Simulation summary

Compound & Symmetry & experiment & Theory & Calculated VBM–CBM gap [eV] \\
\hline
BiAuSCl2 & Cmcm & - & hybrid DFT (HSE06) & 2.16 \\
Al2MgTe4 & I-4 & - & hybrid DFT (HSE06) & 3.00 \\
PtLi4N2 & Immm & - & hybrid DFT (HSE06) & 1.64 \\
GePO2F5 & C2 & - & hybrid DFT (HSE06) & 7.37 \\
Pb2O3 & P63 & - & hybrid DFT (HSE06) & 2.23 \\
AcCuNb2O7 & Amm2 & - & hybrid DFT (HSE06) & 0.99 \\
dititanium trioxide & Fddd & Ti2O3 (corundum, R-3c): band gap 0.2 eV (approximate, semiconducting phase below 390 K) & DFT (r2SCAN) & 0.00 \\
ordered Cs1.5K0.5O & R-3m & - & hybrid DFT (HSE06) & 1.61 \\
In2GeP2 & Imm2 & - & hybrid DFT (HSE06) & 1.10 \\
OsIrO4 & Cmmm & - & DFT (r2SCAN) & 0.00 \\
antifluorite dicalcium silicide & - & Ca2Si (Pnma): band gap 0.9 eV (298 K) & DD-RSH-CAM & 1.10 \\
Ba5OTe4 & P4/nmm & - & hybrid DFT (HSE06) & 2.41 \\
KTP-type potassium germanyl phosphate & - & - & DD-r²SCANH with spin-orbit coupling & 7.94 \\
LuLiSi2N4 & I-4 & - & hybrid DFT (HSE06) & 5.61 \\
Mn11SiO24 & P2 & - & r²SCAN+U & 1.47 \\
MoCsP2O7 & P2_1/c & - & r²SCAN+U & 4.37 \\